Calculated properties

Within optB88-vdW//rev-vdW-DF2, the reaction C2H4* → CH2CH* + H* on Al/Ru-terminated RuAl(110) (remark: not checked against measurements) is found to have a reaction energy relative to isolated adsorbed species, without coadsorbate interactions of -0.14 eV.